{"formula": "CsI₃Mg", "sg": "No. 194", "case": "p-type transport", "xc": "r2SCAN with spin–orbit coupling", "S at carrier concentration 1e+18 cm⁻³ and T = 600 K [μV/K]": 709, "S at carrier concentration 1e+19 cm⁻³ and T = 600 K [μV/K]": 511, "S at carrier concentration 1e+20 cm⁻³ and T = 600 K [μV/K]": 318, "S at carrier concentration 1e+21 cm⁻³ and T = 600 K [μV/K]": 152}
{"formula": "Cu₂GeSe₃", "sg": "No. 9", "case": "p-type transport", "xc": "r2SCAN with spin–orbit coupling", "remark": "The undoped crystal's own electrons and holes change the coefficient by 10 μV/K or more up to 10¹⁹ per cm³ at 300 K, up to 10²⁰ at 600 K and up to 10²⁰ at 900 K, and the second set's often at heavier doping and lower temperature too. Those values, of which some even have their sign reversed, hang on the gap, and on giving electrons and holes the same relaxation time. r2SCAN usually makes a gap too narrow. HSE06 gives these bands a gap of 0.42 eV", "max. power factor/τ (Seebeck magnitude ≥ 100 μV/K, T = 300 K) [×10¹⁰ W/(m K² s)]": 11}
{"formula": "Ag₂BaGeS₂Se₂", "sg": "No. 5", "xc": "r2SCAN+rVV10", "F_vib(50 K) [meV per atom]": 26, "F_vib(100 K) [meV per atom]": 19, "F_vib(200 K) [meV per atom]": -7, "F_vib(298 K) [meV per atom]": -44, "F_vib(600 K) [meV per atom]": -201, "F_vib(1000 K) [meV per atom]": -468}
{"formula": "alpha-quartz O₂Si", "sg": "No. 154", "xc": "r2SCAN meta-GGA", "orientation-averaged linear expansion coefficient α(300 K) [×10⁻⁶ K⁻¹]": 8.1, "average linear CTE (300–1000 K) [×10⁻⁶ K⁻¹]": 10.0, "mean linear CTE at 300 K (full QHA) [×10⁻⁶ K⁻¹]": 8.2, "average Gruneisen parameter at 300 K": 0.48, "isochoric temperature derivative of pressure at 300 K [MPa/K]": 0.92, "zero-point lattice expansion ΔV/V [% of volume]": 0.97, "expt.": "linear thermal expansion coefficient 14 10⁻⁶/K (quartz, 293 to 473 K), Grüneisen parameter 0.675 (quartz, 298 K)"}
{"formula": "Y4GeO8", "sg": "Pnma", "xc": "r2SCAN meta-GGA", "square root of the per-axis mean-square displacement (MSD) of Y at 0 K [angstrom]": 0.035, "square root of the per-axis mean-square displacement (MSD) of Ge at 0 K [angstrom]": 0.035, "square root of the per-axis mean-square displacement (MSD) of O at 0 K [angstrom]": 0.056}
{"formula": "Ag₆S₈TaV", "sg": "No. 115", "xc": "r2SCAN+rVV10 and r2SCAN", "frequency of the strongest IR mode [cm⁻¹]": 374, "infrared intensity IIR of the strongest IR-active phonon [km/mol]": 417, "total integrated IR intensity [km/mol]": 1149, "highest polar LO phonon frequency [cm⁻¹]": 406}
{"formula": "O₅P₂", "sg": "No. 43", "xc": "r2SCAN meta-GGA", "index of refraction for a-polarized light": 1.568, "index of refraction for b-polarized light": 1.579, "index of refraction for c-polarized light": 1.534, "expt.": "refractive index 1.578 (O-form, orthorhombic, at 589 nm, middle principal value)"}
{"formula": "K₂P₂Si", "sg": "No. 72", "case": "calculated at 300 K", "xc": "r2SCAN+rVV10", "κph [W/m·K]": 2.7, "κ_lat without phonon-isotope scattering [W/m·K]": 2.7, "lattice thermal conductivity of a polycrystal with 100 nm grains [W/m·K]": 2.1, "thermal diffusivity of the lattice [mm²/s]": 1.9, "CV [MJ/(m³ K)]": 1.39, "heat-capacity-weighted relative anharmonic linewidth (% of phonon frequency)": 2.2}